Simulation summary

(10-10)-oriented IrPd₂Te₆ surface (P-31m), 12.3 Å slab / HSE06 / work function 4.87 eV
Tb₂O₂Te (terbium oxytelluride) (I4/mmm), (101) face, 3.7 Å slab / PBEsol+SOC / work function 3.16 eV
ZrSn₄S₁₀, chlorine incorporated on the sulfur sublattice (site 2 of 5) in a sheet, 1 of 20 replaced / optB88-vdW (remark: doubtful) / work function 5.73 eV
RuNi4 (I4/m), (110) surface, 11.9 Å film / PBEsol / work function 4.74 eV